Calculated properties

Zr5MoN6 [C2/m] / r2SCAN meta-GGA / bulk modulus: 270 GPa
PdCu$_6$ [R$\bar{3}$m] / r2SCAN-L / formation enthalpy: -0.01 eV per atom
HoNiGa$_4$ [Cmcm], no spin / r2SCAN meta-GGA / formation enthalpy: -0.57 eV per atom
La2Cu7Al3 [P2/m], (101) surface / r2SCAN meta-GGA / specific surface energy: 1.33 J/m2
HfNF [P2$_1$/c] / r2SCAN meta-GGA / theoretical electronic band gap: 2.91 eV
Hf2CoCuGe2 [P3m1] / r2SCAN meta-GGA / calculated density: 11.05 g cm⁻³ / decomposition energy (negative if stable): 13 meV/atom / cohesive energy E$_c$: 5.43 eV per atom / Fermi-level density of states: 0.11 per eV per atom
CaSnF$_6$ [R$\bar{3}$] / G0W0 from r2SCAN / theoretical direct–fundamental quasiparticle gap difference (G₀W₀, electron–hole interaction neglected): 0.03 eV
B2 FeCo [Pm-3m] / r2SCAN+rVV10 / formation enthalpy: -0.22 eV per atom